Calculated properties

Calculations on the reaction Cl* + H* → HCl(g) (recombinative desorption) at neighbouring atoms of two dimers in one row (Si-Cl and Si-H) on otherwise unpassivated Si(001)-(2×1) (2.36 nm² cell) with HSE06-D3(BJ)//r2SCAN+rVV10 (remark: r2SCAN+rVV10 missed its lab check on barriers; no saddle was found) yield a barrier height of 2.67 eV.
With rev-vdW-DF2//r2SCAN+rVV10, we obtain for the reaction SiMe2(NMe2)2 → C6H17N2Si* + H* (by C-H scission, on the surface's metal atoms; SiMe2(NMe2)2 = bis(dimethylamino)dimethylsilane) on bare TiN(100) (1.16 nm² cell) (remark: r2SCAN+rVV10 missed its lab check on barriers) an Ea from the adsorbed state of 1.59 eV and a transition-state energy relative to the separated reactants of 0.41 eV.
Calculations on the etch step (*O)2Si(OH)2 + HCOOH(g) → (*O)Si(OCHO)(OH)2 + *OH (HCOOH breaking the Si-O back bond) on SiO2(0001) (α-quartz, 9.7 geminal SiOH/nm²) (1.44 nm² cell) with rev-vdW-DF2//r2SCAN+rVV10 (remark: r2SCAN+rVV10 missed its lab check on barriers) yield an energy barrier from the adsorbed reactants to the transition state of 2.19 eV, a transition-state energy relative to the separated reactants of 1.61 eV and a ΔE‡_rev of 0.41 eV.
With ωB97M-V//r2SCAN+rVV10, we obtain for the reaction H2(g) + CH3* → H* + CH4(g) (exchange with a surface group; the molecule's H atom bonds to the surface group's C atom, and the rest of the molecule stays on the surface) at a surface Ga atom on otherwise bare GaN(11-20) (a neighbouring N bears H, 1.14 nm² cell) (remark: not checked against measurements; a state may be no true minimum) an activation barrier from the adsorbed state of 1.49 eV and an overall activation energy, largest rise from any state to a later one, with desorption included of 1.49 eV.
With HSE06-D3(BJ)//r2SCAN+rVV10, we obtain for the ligand transfer F* + CCl4 → Cl* + CFCl3, which hands Cl to a top Al atom (originally bonded to 3 O and 3 F) on fluorinated α-phase Al2O3(0001) with 15.3 F per square nanometre (1.37 nm² cell) (remark: r2SCAN+rVV10 missed its lab check on barriers; a lower path may exist; a surface atom is also pulled from its site) an intrinsic activation energy (relative to the adsorbed reactant) of 2.99 eV and a transition-state energy relative to the separated reactants of 2.61 eV.
With rev-vdW-DF2//r2SCAN+rVV10, we obtain for the reaction Ge-H* + PH3 → Ge-PH2* + H2 on dimerized Ge(100)-(2×1) surface saturated with one H atom per dimer atom (1.28 nm² cell) (remark: r2SCAN+rVV10 missed its lab check on barriers) an Ea from the adsorbed state of 1.93 eV and a transition-state energy relative to the separated reactants of 1.72 eV.
With optB88-vdW//r2SCAN+rVV10, we obtain for the reaction BuSH → SBu* + H* (by S-H scission; BuSH = butanethiol) on wurtzite CoO(0001) with 5.7 bridging OH per nm² (a model of cobalt's native oxide) (1.40 nm² cell) (remark: r2SCAN+rVV10 missed its lab check on barriers; a lower path may exist; an unconfirmed saddle; includes a rearrangement of the surface; this method nearly closes the oxide's gap) an Ea from the adsorbed state of 0.32 eV.
With HSE06-D3(BJ)//r2SCAN+rVV10, we obtain for the reaction N-H* + HfCp(OMe)3 → N-Hf(OMe)3* + CpH (HfCp(OMe)3 = (cyclopentadienyl)trimethoxohafnium) on a-Si3N4 surface bearing 4.3 NH2 groups and 4.3 NH groups per nm² (1.16 nm² cell) (remark: r2SCAN+rVV10 missed its lab check on barriers; its edge-sharing tetrahedra may be unusually reactive; one patch of a glass that a learned potential made; the slab has a lower form) an Ea from the adsorbed state of 1.25 eV and a transition-state energy relative to the separated reactants of -0.11 eV.